ωB97X-D3(BJ) gives the transition state of the gas-phase protolysis BBr3 + CH3C(O)OH → BBr2OC(CH3)(O) + HBr (singlet path) a B-Br distance (breaking bond) of 2.54 Å, a B-Br Mayer bond order (breaking bond) of 0.43, a H-O distance (breaking bond) of 1.43 Å, a H-O Mayer bond order (breaking bond) of 0.23, a B-O distance (forming bond) of 1.41 Å and a B-O Mayer bond order (forming bond) of 1.17.